Relaxed structures from a DFT study of the reaction O-Ti(OiPr)3* → O-Ti(OH)(OiPr)2* + MeCH=CH2 (alkene elimination; following O-H* + Ti(OiPr)4 → O-Ti(OiPr)3* + iPrOH; the grafted Ti is bonded to one O and one OH of the surface) on hydroxylated anatase TiO2(001), with 4.7 terminal OH per nm²

They can include metastable forms and reference structures, such as a clean host or a free molecule. Learned potentials proposed many of the starting structures, and made any amorphous part.

A slab (C6H26O81Ti37), relaxed in r2SCAN+rVV10 with the first 63 atoms held:
150
Lattice="11.3252 0 0 0 11.3252 0 0 0 30" pbc="T T F"
H 8.209 0.358 6
H 1.219 0.565 6.51
H 5.074 3.08 6.616
O 7.602 0.597 6.709
H 11.316 2.146 6.725
O 0.296 0.587 6.818
O 3.492 0.589 6.821
H 3.692 1.567 6.768
H 7.426 2.144 6.76
O 11.254 3.138 6.788
O 4.137 3.077 6.883
O 7.269 3.125 6.881
O 0.017 5.879 7.621
O 3.733 5.895 7.627
O 7.56 5.909 7.598
O 11.28 9.149 7.622
O 3.805 9.166 7.598
O 7.571 9.197 7.658
Ti 11.31 4.165 8.206
Ti 3.755 10.856 8.22
Ti 7.536 10.867 8.233
Ti 3.772 4.221 8.28
Ti 7.527 4.213 8.252
Ti 11.322 10.812 8.269
Ti -0.001 7.499 8.414
Ti 3.772 7.538 8.405
Ti 7.549 7.511 8.417
O 9.453 11.131 8.65
O 5.666 11.151 8.643
O 1.91 3.917 8.657
O 9.411 4.004 8.693
O 5.644 4.198 8.778
O 5.663 7.532 8.775
O 9.434 7.519 8.785
O 1.884 7.566 8.78
O 1.871 10.9 8.752
O 3.765 3.738 10.233
O 7.541 3.722 10.218
O 11.323 3.737 10.187
O 7.551 11.246 10.197
O 11.315 11.25 10.237
O 3.781 11.277 10.204
O 3.774 7.502 10.328
O 7.546 7.479 10.333
O 11.324 7.494 10.337
Ti 1.874 3.714 10.639
Ti 9.431 3.734 10.633
Ti 5.655 11.305 10.639
Ti 9.438 11.298 10.65
Ti 5.659 3.75 10.664
Ti 1.887 7.501 10.727
Ti 5.658 7.518 10.728
Ti 9.437 7.51 10.728
Ti 1.89 11.271 10.658
O 1.876 1.839 11.058
O 5.665 1.846 11.06
O 9.434 1.844 11.06
O 1.883 5.615 11.093
O 5.657 5.632 11.125
O 9.435 5.617 11.103
O 1.894 9.389 11.119
O 5.66 9.404 11.093
O 9.427 9.398 11.096
O 1.896 11.289 12.642
O 5.656 11.284 12.602
O 9.434 11.3 12.639
O 1.88 3.724 12.671
O 5.656 3.73 12.693
O 9.437 3.734 12.681
O 1.887 7.498 12.7
O 5.655 7.515 12.698
O 9.428 7.522 12.666
Ti 1.887 9.405 13.043
Ti 5.658 9.41 13.033
Ti 9.434 9.421 13.03
Ti 1.889 1.838 13.105
Ti 5.66 1.83 13.074
Ti 9.447 1.869 13.1
Ti 1.879 5.582 13.117
Ti 5.653 5.592 13.128
Ti 9.426 5.615 13.094
O 3.775 9.429 13.437
O 7.546 9.424 13.433
O 11.322 9.437 13.428
O 7.554 1.838 13.508
O 3.782 1.861 13.521
O 11.322 1.851 13.533
O 11.323 5.633 13.532
O 3.76 5.628 13.576
O 7.537 5.613 13.554
O 5.678 1.366 14.957
O 1.911 1.539 15.034
O 9.442 6.049 14.987
O 1.884 9.427 14.987
O 5.659 9.404 14.988
O 9.437 9.357 14.981
O 9.409 1.661 15.08
O 1.844 5.755 15.13
O 5.661 5.784 15.12
Ti 3.772 9.396 15.36
Ti 7.548 9.383 15.355
Ti 11.321 9.431 15.352
Ti 0.01 1.432 15.522
Ti 3.799 1.36 15.484
Ti 7.546 1.364 15.458
Ti 3.777 6.036 15.548
Ti 7.56 6.067 15.524
Ti 11.303 6.099 15.493
O 3.732 7.729 16.124
O 0.064 7.766 16.128
O 7.596 11.027 16.14
O 7.515 7.755 16.159
O 3.765 11.006 16.187
O 11.291 11.045 16.16
O 0.113 2.548 16.84
O 4.05 2.476 16.832
O 7.163 2.523 16.845
H 3.938 3.48 16.923
O 7.894 4.989 16.909
H 7.648 4.022 16.965
O 3.735 4.973 17.007
O 10.829 5.085 16.992
H 6.216 2.537 17.076
H 9.856 4.992 17.093
H 2.96 5.054 17.675
H 1.984 0.835 17.95
Ti 0.442 3.652 18.35
O 1.706 5.075 18.527
H 1.332 5.962 18.491
H 11.152 0.232 18.978
C 1.832 1.03 19.02
O 1.39 2.372 19.142
H 3.884 1.578 19.35
H 7.789 3.044 19.4
O 10.308 3.816 19.362
H 1.07 10.382 19.425
C 0.753 0.096 19.539
H 3.538 11.187 19.611
C 3.153 0.874 19.747
H 9.866 2.054 20.306
C 9.676 3.126 20.439
C 8.184 3.39 20.356
H 7.986 4.459 20.447
H 0.563 0.287 20.598
H 3.023 1.06 20.815
H 7.663 2.866 21.159
H 0.041 3.396 21.749
C 10.292 3.587 21.747
H 10.125 4.657 21.883
H 9.842 3.054 22.587

A slab (C6H26O81Ti37), relaxed in r2SCAN+rVV10 with the first 63 atoms held:
150
Lattice="11.3252 0 0 0 11.3252 0 0 0 30" pbc="T T F"
H 8.209 0.358 6
H 1.219 0.565 6.51
H 5.074 3.08 6.616
O 7.602 0.597 6.709
H 11.316 2.146 6.725
O 0.296 0.587 6.818
O 3.492 0.589 6.821
H 3.692 1.567 6.768
H 7.426 2.144 6.76
O 11.254 3.138 6.788
O 4.137 3.077 6.883
O 7.269 3.125 6.881
O 0.017 5.879 7.621
O 3.733 5.895 7.627
O 7.56 5.909 7.598
O 11.28 9.149 7.622
O 3.805 9.166 7.598
O 7.571 9.197 7.658
Ti 11.31 4.165 8.206
Ti 3.755 10.856 8.22
Ti 7.536 10.867 8.233
Ti 3.772 4.221 8.28
Ti 7.527 4.213 8.252
Ti 11.322 10.812 8.269
Ti -0.001 7.499 8.414
Ti 3.772 7.538 8.405
Ti 7.549 7.511 8.417
O 9.453 11.131 8.65
O 5.666 11.151 8.643
O 1.91 3.917 8.657
O 9.411 4.004 8.693
O 5.644 4.198 8.778
O 5.663 7.532 8.775
O 9.434 7.519 8.785
O 1.884 7.566 8.78
O 1.871 10.9 8.752
O 3.765 3.738 10.233
O 7.541 3.722 10.218
O 11.323 3.737 10.187
O 7.551 11.246 10.197
O 11.315 11.25 10.237
O 3.781 11.277 10.204
O 3.774 7.502 10.328
O 7.546 7.479 10.333
O 11.324 7.494 10.337
Ti 1.874 3.714 10.639
Ti 9.431 3.734 10.633
Ti 5.655 11.305 10.639
Ti 9.438 11.298 10.65
Ti 5.659 3.75 10.664
Ti 1.887 7.501 10.727
Ti 5.658 7.518 10.728
Ti 9.437 7.51 10.728
Ti 1.89 11.271 10.658
O 1.876 1.839 11.058
O 5.665 1.846 11.06
O 9.434 1.844 11.06
O 1.883 5.615 11.093
O 5.657 5.632 11.125
O 9.435 5.617 11.103
O 1.894 9.389 11.119
O 5.66 9.404 11.093
O 9.427 9.398 11.096
O 1.894 11.289 12.642
O 5.656 11.284 12.601
O 9.435 11.3 12.639
O 1.881 3.724 12.671
O 5.655 3.73 12.693
O 9.435 3.734 12.681
O 1.889 7.499 12.699
O 5.654 7.515 12.699
O 9.424 7.522 12.665
Ti 1.887 9.405 13.043
Ti 5.658 9.41 13.034
Ti 9.434 9.421 13.031
Ti 1.888 1.839 13.106
Ti 5.662 1.829 13.072
Ti 9.449 1.87 13.1
Ti 1.88 5.583 13.116
Ti 5.65 5.591 13.13
Ti 9.423 5.616 13.094
O 3.774 9.431 13.438
O 7.545 9.425 13.433
O 11.321 9.431 13.428
O 7.555 1.837 13.507
O 3.783 1.859 13.519
O 11.322 1.85 13.534
O 11.321 5.633 13.527
O 3.76 5.627 13.578
O 7.533 5.612 13.557
O 5.68 1.361 14.954
O 1.912 1.547 15.035
O 9.439 6.053 14.986
O 1.884 9.428 14.987
O 5.659 9.408 14.988
O 9.436 9.358 14.98
O 9.411 1.667 15.083
O 1.844 5.762 15.125
O 5.657 5.779 15.126
Ti 3.771 9.4 15.361
Ti 7.547 9.385 15.356
Ti 11.321 9.428 15.352
Ti 0.011 1.431 15.526
Ti 3.801 1.364 15.479
Ti 7.547 1.364 15.456
Ti 7.558 6.068 15.526
Ti 11.304 6.101 15.485
Ti 3.773 6.036 15.554
O 3.733 7.731 16.123
O 0.06 7.767 16.13
O 7.599 11.029 16.142
O 7.512 7.756 16.159
O 3.765 11.01 16.186
O 11.29 11.045 16.157
O 4.064 2.492 16.816
O 7.164 2.527 16.841
O 0.113 2.532 16.859
H 3.936 3.493 16.913
O 7.893 4.99 16.912
H 7.647 4.021 16.956
O 3.705 4.978 17.018
O 10.843 5.07 16.966
H 6.216 2.541 17.071
H 9.87 4.997 17.082
H 2.925 5.022 17.681
H 2.109 0.959 17.958
Ti 0.368 3.612 18.391
H 1.301 5.89 18.509
O 1.673 5.002 18.559
H 8.933 1.584 18.808
H 0.087 11.273 18.94
C 1.925 1.073 19.034
O 1.268 2.317 19.219
O 10.182 3.862 19.291
H 1.521 10.308 19.322
H 3.851 1.952 19.426
C 1.026 11.267 19.495
H 3.811 0.187 19.566
H 8.195 3.815 19.645
C 3.254 1.105 19.765
C 9.008 1.838 19.867
C 9.098 3.341 20.05
H 9.893 1.356 20.285
H 8.124 1.447 20.374
H 0.812 0.032 20.563
H 3.092 1.192 20.841
C 9.279 3.746 21.501
H 9.355 4.829 21.591
H 10.189 3.295 21.902
H 8.43 3.405 22.097

A slab (C6H26O81Ti37), relaxed in r2SCAN+rVV10 with the first 63 atoms held:
150
Lattice="11.3252 0 0 0 11.3252 0 0 0 30" pbc="T T F"
H 8.209 0.358 6
H 1.219 0.565 6.51
H 5.074 3.08 6.616
O 7.602 0.597 6.709
H 11.316 2.146 6.725
O 0.296 0.587 6.818
O 3.492 0.589 6.821
H 3.692 1.567 6.768
H 7.426 2.144 6.76
O 11.254 3.138 6.788
O 4.137 3.077 6.883
O 7.269 3.125 6.881
O 0.017 5.879 7.621
O 3.733 5.895 7.627
O 7.56 5.909 7.598
O 11.28 9.149 7.622
O 3.805 9.166 7.598
O 7.571 9.197 7.658
Ti 11.31 4.165 8.206
Ti 3.755 10.856 8.22
Ti 7.536 10.867 8.233
Ti 3.772 4.221 8.28
Ti 7.527 4.213 8.252
Ti 11.322 10.812 8.269
Ti -0.001 7.499 8.414
Ti 3.772 7.538 8.405
Ti 7.549 7.511 8.417
O 9.453 11.131 8.65
O 5.666 11.151 8.643
O 1.91 3.917 8.657
O 9.411 4.004 8.693
O 5.644 4.198 8.778
O 5.663 7.532 8.775
O 9.434 7.519 8.785
O 1.884 7.566 8.78
O 1.871 10.9 8.752
O 3.765 3.738 10.233
O 7.541 3.722 10.218
O 11.323 3.737 10.187
O 7.551 11.246 10.197
O 11.315 11.25 10.237
O 3.781 11.277 10.204
O 3.774 7.502 10.328
O 7.546 7.479 10.333
O 11.324 7.494 10.337
Ti 1.874 3.714 10.639
Ti 9.431 3.734 10.633
Ti 5.655 11.305 10.639
Ti 9.438 11.298 10.65
Ti 5.659 3.75 10.664
Ti 1.887 7.501 10.727
Ti 5.658 7.518 10.728
Ti 9.437 7.51 10.728
Ti 1.89 11.271 10.658
O 1.876 1.839 11.058
O 5.665 1.846 11.06
O 9.434 1.844 11.06
O 1.883 5.615 11.093
O 5.657 5.632 11.125
O 9.435 5.617 11.103
O 1.894 9.389 11.119
O 5.66 9.404 11.093
O 9.427 9.398 11.096
O 5.65 11.29 12.606
O 9.429 11.297 12.642
O 1.86 3.723 12.666
O 5.666 3.728 12.701
O 9.453 3.733 12.689
O 1.911 7.498 12.692
O 5.667 7.527 12.684
O 9.403 7.508 12.681
O 1.895 11.29 12.653
Ti 1.89 9.407 13.031
Ti 5.659 9.417 13.024
Ti 9.42 9.421 13.02
Ti 1.843 1.844 13.115
Ti 5.649 1.832 13.091
Ti 9.473 1.863 13.111
Ti 1.88 5.584 13.099
Ti 5.671 5.603 13.11
Ti 9.435 5.613 13.117
O 3.778 9.436 13.426
O 7.536 9.437 13.422
O 11.318 9.394 13.378
O 3.765 1.843 13.536
O 7.561 1.811 13.527
O 11.314 1.803 13.514
O 3.77 5.645 13.523
O 0.006 5.69 13.539
O 7.553 5.63 13.559
O 5.665 1.426 14.984
O 5.646 5.911 15.047
O 9.426 9.329 14.958
O 1.883 9.385 14.971
O 5.657 9.42 14.99
O 1.886 1.69 15.084
O 9.419 1.762 15.142
O 1.911 5.671 15.108
O 9.434 5.798 15.101
Ti 3.769 9.415 15.336
Ti 7.545 9.395 15.342
Ti 11.314 9.358 15.275
Ti 3.78 1.396 15.495
Ti 7.56 1.384 15.464
Ti 0.014 5.909 15.538
Ti 3.766 6.07 15.479
Ti 7.54 6.076 15.543
H 10.105 3.718 15.584
Ti 0.044 1.499 15.669
O 11.036 3.811 15.833
O 11.274 11.039 15.939
O 0.026 7.65 15.98
O 3.736 7.743 16.092
O 3.724 11.034 16.147
O 7.619 11.038 16.125
O 7.538 7.77 16.154
O 4.013 2.464 16.905
O 7.147 2.504 16.882
H 3.921 3.458 16.966
H 7.437 4.071 17.028
O 4.005 5.026 17.005
O 7.414 5.067 16.995
H 6.193 2.465 17.08
O 0.244 1.897 17.395
H 4.894 5.155 17.373
O 0.286 5.513 17.461
Ti 11.228 3.617 17.972
H 0.592 6.201 18.058
O 9.572 3.592 18.589
H 8.574 1.166 18.785
H 2.549 2.254 18.985
H 7.706 3.429 19.337
O 1.037 3.577 19.349
H 3.483 4.505 19.483
C 8.721 3.141 19.636
C 8.81 1.631 19.742
C 2.161 2.842 19.826
H 9.819 1.335 20.036
C 3.223 3.82 20.29
H 0.943 1.218 20.546
H 8.107 1.262 20.491
H 4.123 3.282 20.595
H 9.019 4.932 20.801
C 1.699 1.905 20.926
C 9.094 3.851 20.925
H 2.86 4.401 21.141
H 10.119 3.6 21.206
H 2.541 1.318 21.301
H 8.426 3.545 21.732
H 1.276 2.474 21.757

A slab (C6H26O81Ti37), relaxed in r2SCAN+rVV10 with the first 63 atoms held:
150
Lattice="11.3252 0 0 0 11.3252 0 0 0 30" pbc="T T F"
H 8.209 0.358 6
H 1.219 0.565 6.51
H 5.074 3.08 6.616
O 7.602 0.597 6.709
H 11.316 2.146 6.725
O 0.296 0.587 6.818
O 3.492 0.589 6.821
H 3.692 1.567 6.768
H 7.426 2.144 6.76
O 11.254 3.138 6.788
O 4.137 3.077 6.883
O 7.269 3.125 6.881
O 0.017 5.879 7.621
O 3.733 5.895 7.627
O 7.56 5.909 7.598
O 11.28 9.149 7.622
O 3.805 9.166 7.598
O 7.571 9.197 7.658
Ti 11.31 4.165 8.206
Ti 3.755 10.856 8.22
Ti 7.536 10.867 8.233
Ti 3.772 4.221 8.28
Ti 7.527 4.213 8.252
Ti 11.322 10.812 8.269
Ti -0.001 7.499 8.414
Ti 3.772 7.538 8.405
Ti 7.549 7.511 8.417
O 9.453 11.131 8.65
O 5.666 11.151 8.643
O 1.91 3.917 8.657
O 9.411 4.004 8.693
O 5.644 4.198 8.778
O 5.663 7.532 8.775
O 9.434 7.519 8.785
O 1.884 7.566 8.78
O 1.871 10.9 8.752
O 3.765 3.738 10.233
O 7.541 3.722 10.218
O 11.323 3.737 10.187
O 7.551 11.246 10.197
O 11.315 11.25 10.237
O 3.781 11.277 10.204
O 3.774 7.502 10.328
O 7.546 7.479 10.333
O 11.324 7.494 10.337
Ti 1.874 3.714 10.639
Ti 9.431 3.734 10.633
Ti 5.655 11.305 10.639
Ti 9.438 11.298 10.65
Ti 5.659 3.75 10.664
Ti 1.887 7.501 10.727
Ti 5.658 7.518 10.728
Ti 9.437 7.51 10.728
Ti 1.89 11.271 10.658
O 1.876 1.839 11.058
O 5.665 1.846 11.06
O 9.434 1.844 11.06
O 1.883 5.615 11.093
O 5.657 5.632 11.125
O 9.435 5.617 11.103
O 1.894 9.389 11.119
O 5.66 9.404 11.093
O 9.427 9.398 11.096
O 1.923 11.292 12.638
O 5.651 11.282 12.602
O 9.409 11.299 12.628
O 1.88 3.724 12.671
O 5.668 3.734 12.694
O 9.428 3.73 12.678
O 1.878 7.508 12.695
O 5.657 7.517 12.696
O 9.441 7.517 12.693
Ti 1.892 9.407 13.04
Ti 5.657 9.41 13.031
Ti 9.428 9.415 13.029
Ti 1.91 1.843 13.092
Ti 5.66 1.836 13.065
Ti 9.417 1.86 13.086
Ti 1.879 5.591 13.117
Ti 5.662 5.599 13.141
Ti 9.434 5.596 13.123
O 3.774 9.421 13.441
O 7.543 9.422 13.43
O 11.323 9.497 13.42
O 7.543 1.843 13.498
O 11.32 1.837 13.509
O 3.786 1.87 13.514
O 11.319 5.642 13.53
O 3.768 5.63 13.567
O 7.546 5.636 13.586
O 5.673 1.361 14.951
O 1.918 1.549 15.024
O 1.881 9.429 14.991
O 5.659 9.383 14.99
O 9.436 9.419 14.976
O 9.394 1.626 15.053
O 1.86 5.819 15.079
O 5.646 5.787 15.126
O 9.462 5.812 15.084
Ti 11.32 9.513 15.329
Ti 0.007 1.519 15.444
Ti 3.772 9.386 15.364
Ti 7.546 9.378 15.351
Ti 3.799 1.349 15.48
Ti 7.536 1.35 15.46
Ti 3.763 6.034 15.549
Ti 11.314 6.109 15.518
Ti 7.558 6.032 15.578
O 0.002 7.792 16.036
O 3.734 7.726 16.136
O 7.57 7.743 16.143
O 7.57 11.015 16.148
O 11.306 11.13 16.136
O 3.766 10.999 16.182
O 0.054 2.927 16.493
O 4.052 2.448 16.844
O 7.176 2.5 16.848
H 3.921 3.446 16.91
H 7.552 4.044 17.044
O 3.631 4.949 16.995
O 7.658 5.033 17.039
H 6.238 2.487 17.113
O 0.019 5.38 17.255
H 2.908 4.881 17.694
H 0.251 6.056 17.905
Ti 0.302 3.476 18.276
H 0.34 11.271 18.605
H 2.79 0.37 18.687
O 1.836 4.432 18.838
H 9.472 4.494 18.75
O 0.67 1.902 18.997
O 10.098 3.893 19.176
C 0.763 0.556 19.413
H 3.843 2.809 19.443
H 4.487 4.46 19.479
C 2.224 0.188 19.602
H 2.315 10.457 19.863
C 3.846 3.746 20.001
C 2.436 4.29 20.137
H 2.972 6.371 20.258
H 2.662 0.781 20.409
H 10.23 0.685 20.5
C 11.261 0.376 20.673
H 1.832 3.573 20.707
C 2.396 5.64 20.83
H 1.368 5.994 20.92
H 4.274 3.562 20.989
H 11.268 10.656 20.985
H 0.347 0.983 21.483
H 2.826 5.572 21.832
